Calculated properties

Compound	Symmetry	Case	Theory	Adsorption energy of whole NH3 in r2SCAN [eV]
Hf5C3N2	R-3m	(10-110) surface	r2SCAN	-0.93
orthorhombic NiSn2Yb2Zn	Pmc21, orthorhombic	(0 1 1) facet	r2SCAN	-0.98